DFT results

Crystal, Case, Method, Remark, Result
a-InGaZnO (In:Ga:Zn = 1:2:1), "Ga atom (bonded to 6 O; 3.81 Å from the defect) at an O vacancy with one H 2.4 Å away (charge -1; as H on metal; the missing O was bonded to 3 Ga; the metals nearest to the vacant site are Ga at 1.4 Å, Zn at 2.0 Å, Ga at 2.3 Å, Zn at 3.0 Å and Ga at 3.2 Å)", LAK on r2SCAN geometries, "such values missed their lab check; a learned potential made the glass; metals trap two of the electrons, and in HSE06 such forms are almost never as stable as charge +1", ⁷¹Ga quadrupolar coupling constant C_Q 18.5 MHz
a-InGaZnO (In:Ga:Zn = 5:1:3), "Ga atom (neighbours O at 1.82, 1.85, 1.85 and 2.00 Å; nearest metal Zn at 2.83 Å; 1.77 Å from the defect) at an O vacancy (charge +2; the missing O was bonded to 1 In, 1 Ga and 1 Zn; nearest metals Ga at 1.8 Å, Zn at 2.1 Å, In at 2.4 Å, Zn at 3.3 Å and In at 3.4 Å)", r²SCAN, such values missed their lab check; a learned potential made the glass, ⁷¹Ga quadrupolar coupling constant C_Q 38.3 MHz; EFG tensor asymmetry 0.28
rutile SnO2, "chromium-for-tin substitution, most favourable atomic arrangement for each defect charge", r²SCAN, the spin is unsure; not checked against measurements, "relaxation volume (charge state +1, electron reservoir at the VBM) -9.5 Å^3; defect relaxation volume in charge state +1 at EF = E_CBM -0.9 Å^3"
monolayer SnSe2 on a polar monolayer of α-In2Se3-type Al2Se3, "1×1 on 1×1 cells, the polar layer strained to fit, the polar layer's dipole away from SnSe2, which lies on its sixfold side", HSE06 on r2SCAN+rVV10 geometries, not checked against measurements, computed band gap 1.5 eV